First-principles data

HSE predicts that AlB3N4 in R3m has a calculated bandgap energy of 4.27 eV.